Calculations on orthorhombic K2Rb3AuO2Te [Pmm2] with PBEsol yield an ε∞ (isotropic average) of 3.456 and an orientationally averaged refractive index in the long-wavelength limit of 1.859. Calculations on monoclinic Zn3Sb2O6 [P21/c] with r²SCAN yield an ε∞ (isotropic average) of 3.692 and an orientationally averaged refractive index in the long-wavelength limit of 1.922. Calculations on monoclinic HfZr3S6Se2 [P2/m] with GAM (remark: doubtful) yield an ε∞ (isotropic average) of 9.361 and an orientationally averaged refractive index in the long-wavelength limit of 3.060. With PBEsol, we obtain for monoclinic CsRbAg6S4 (cesium rubidium silver sulfide) [C2/m] an ε∞ (isotropic average) of 5.049 and an orientationally averaged refractive index in the long-wavelength limit of 2.247. With PBEsol, we obtain for Mg2Al3GaS4Se4 [P1] an ε∞ (isotropic average) of 5.398 and an orientationally averaged refractive index in the long-wavelength limit of 2.323. With EV93, we obtain for trigonal Yb6O6Se2S [P-31m] an ε∞ (isotropic average) of 5.097, an E_onset (α = 10 μm⁻¹) of 4.629 eV, a R(589 nm) of 16.46 %, a real refractive index (589 nm) of 2.366, an extinction coefficient k at 589 nm of 0.000 and a real refractive index (193 nm) of 3.112. With PBEsol, we obtain for monoclinic RbTlIn2ICl3 [Pm] an ε∞ (isotropic average) of 4.469 and an orientationally averaged refractive index in the long-wavelength limit of 2.114. Calculations on orthorhombic Mg2ZnCdS3Se [Amm2] with PBEsol yield an ε∞ (isotropic average) of 5.329 and an orientationally averaged refractive index in the long-wavelength limit of 2.308. With PBEsol, we obtain for rhombohedral SrPbScBiO6 [R3] an ε∞ (isotropic average) of 5.869 and an orientationally averaged refractive index in the long-wavelength limit of 2.422. With SG4, we obtain for monoclinic RhSeI [P21/m] (remark: doubtful) an ε∞ (isotropic average) of 13.69 and an orientationally averaged refractive index in the long-wavelength limit of 3.700. Calculations on rhombohedral La2YScO6 (lanthanum yttrium scandium oxide) [R3] with PBEsol yield an ε∞ (isotropic average) of 4.636, an orientationally averaged refractive index in the long-wavelength limit of 2.153 and a ne − no of -0.047. With PBEsol, we obtain for tetragonal Ga2Al3As3Sb2 [I-4m2] (remark: doubtful) an ε∞ (isotropic average) of 13.13 and an orientationally averaged refractive index in the long-wavelength limit of 3.623.